Computed values

Crystal, Space group, System, Functional, Remark, Result
Mo (molybdenum), Im-3m, "(100) cleavage through a layer of substitutional Te on Mo sites, tellurium sheet concentration 2.52/nm², equivalent to 1 in every 4 primitive planar cells, neutral supercell, to be split at an interlayer distance of 1.58 Å, Te in the still intact crystal", DFT (r2SCAN), r2SCAN probably overstates the clean faces' magnetism, Bader charge of Te -0.63 e; shortest Te-Mo distance 2.788 Å; expansion normal to the sheet 0.08 Å
amorphous indium gallium zinc oxide with an atomic ratio of In:Ga:Zn = 1:2:1, -, H that isn't a hydroxyl's at an O vacancy holding one H (charge 0; with one electron trapped on metals), DFT (r2SCAN), not checked against measurements; a learned potential made the glass; such forms are almost never the stable ones; some sites may ionize in a larger cell; some sites have a separate and much higher structure than the next lower charge's, isotropic ¹H hyperfine coupling (mean over the 3 sites where it's bonded to 1 In and 1 Zn) 48 MHz
"reaction in water in which H2O2, acting with the F⁻ anion, oxidizes the Ge–Si bond of Ge(SiH3)2(OH)-SiH3 (a molecular model of SiGe)", -, "3 more explicit waters, c(etchant) = 1 mol/L, etchant preassembled, oxidation in multiple steps", LC-ωPBE-D3(BJ)/SMD//B3LYP-D4, this method missed its lab check; ωB97M-V's barriers for Ge and SiGe are far above those from measured etch rates, "Gibbs energy barrier at 25 °C (largest rise from the reactants or any minimum reached first) 99.8 kJ/mol; log10 of the Eyring rate per bond in s⁻¹ (25 °C, 1 mol/L of preassociated etchant) -4.7"
a free-standing (100) film of 6 cation layers cut from rutile (P42/mnm) SnO2, -, "2×1 cell, with 3 HF taken up on each face per 30 Å² cell", PBEsol on r²SCAN+rVV10 geometries, not checked against measurements, "surface energy (mean of both faces, relative to the crystal and free HF at 0 K) -0.79 J/m²; energy relative to the bulk rutile (P42/mnm) phase and free HF at 0 K -249.4 meV per cation; energy change from the bare film (per HF taken up, negative if favorable) -1.300 eV"
"H2S/zb-ZnS(110) (one molecule per top-layer Zn, 1/3 dissociated into SH and H)", -, "gain peak (mostly the less bonded S-H stretch of hydrogen-bonded SH2 bonded to Zn; the higher in wavenumber of 2 such) in the infrared difference spectrum (after less before, reacting groups only, field normal to the surface, 20 cm-1 line width) of the step S-H* + SiMe3(NMe2) → S-SiMe3* + HNMe2, cell area 1.2 nm²", r²SCAN+rVV10, the product may have lower forms, harmonic wavenumber 2500 cm-1
N3≡Ga• dangling bond near the SiO2/Al0.25Ga0.75N polar-face interfaces, -, "0.6 Å into the Al0.25Ga0.75N from interface 1, the metal face, (0001), of Al0.25Ga0.75N against SiO2, total charge 0, reaction: among the atoms of Ga-H + H′2, a step that breaks Ga-H and H-H and forms Ga-O and H-H", RPBE, one path at one site in one model; a more direct path may be much lower; the H2 is bound to the site; not checked against measurements, forward barrier 0.54 eV
wurtzite gallium(III) nitride, -, "Sn-Ca pair (Sn_Ga–Ca_Ga), charge +1, spin 1/2, about C1 symmetry, nucleus: Sn with 4 N at 2.00 to 2.05 Å, part of the defect, 4.9 Å from the atom with the most spin", hybrid DFT (HSE06), "rough, as it's sensitive to the k-mesh; the isotropic part lacks core polarization", isotropic ¹¹⁹Sn hyperfine coupling a 0.95 MHz; axial ¹¹⁹Sn hyperfine coupling b (A∥ = a + 2b) -0.21 MHz
In-Zn-O in the amorphous phase (In:Zn at. ratio 2:1), -, "O atom (bonded to 3 In and 1 Zn; 3.81 Å from the defect) at interstitial H (charge -1; as H on metal; nearest metals Zn at 1.8 Å, In at 1.9 Å, Zn at 2.3 Å, Zn at 2.9 Å and In at 3.5 Å)", DFT (r2SCAN), "not checked against measurements; a learned potential made the glass; usually not the lowest form at this charge; without the cell's charged background, about 0.2 eV higher per unit of positive charge; with the core hole its sign may differ", initial-state O 1s binding-energy shift (relative to its element's mean in the defect-free film) -0.06 eV; initial-state O 1s binding-energy shift (relative to the same atom without the defect) -0.15 eV
TiC(100)-supported Mn_2 cluster (bare support), -, "most stable configuration found, no reaction with the surface", RPBE, the same calculation in r2SCAN+rVV10 missed its lab check, binding energy per atom against isolated adatoms (positive if bound) 0.47 eV; energy to detach one atom as an isolated adatom 0.94 eV; binding energy per atom against free atoms (positive if bound) 2.00 eV
Si2CN4, Aea2, Al on C's site, DFT (r2SCAN), the spin is unsure, unpaired electrons (charge -3) 0.0
α-aluminium oxide, -, "Zr-Ge pair (Zr_Al–Ge_Al), charge -1, spin 1/2, about C3 symmetry, nucleus: O with 2 Al at 1.78 to 1.79 Å and 1 Zr at 2.02 Å, 2.63 Å from the atom with the most spin, mean of 3 alike", hybrid DFT (HSE06), -, principal ¹⁷O hyperfine value (smallest in size) 3.07 MHz; principal ¹⁷O hyperfine value (middle in size) 3.36 MHz; principal ¹⁷O hyperfine value (largest in size) -4.55 MHz; core-polarization part of the isotropic ¹⁷O hyperfine coupling 1.44 MHz
"Si0.5Ge0.5(100)-(2×1), with one Cl on each dimer atom", -, "etch step (*Ge)GeCl3 + H(g) → *Ge• + GeHCl3(g) (H• breaking the last Ge-Ge back bond; once the site has reacted with 2 Cl2), at a site with one Ge that starts bonded to Cl at 2.17, Cl at 2.17, Cl at 2.19 and Ge at 2.57 Å, whose 2.57 Å bond breaks, 1.22 nm² cell", rev-vdW-DF2//r²SCAN+rVV10, r2SCAN+rVV10 missed its lab check on barriers; a lower path may exist; includes the strain of a crowded layer; one random arrangement of the alloy; semilocal DFT tends to lower or remove radicals' barriers, "activation barrier (from the adsorbed state) 0.17 eV; transition-state energy (relative to the separated reactants) 0.11 eV; overall barrier (largest rise from any state to a later one, desorption included) 0.35 eV"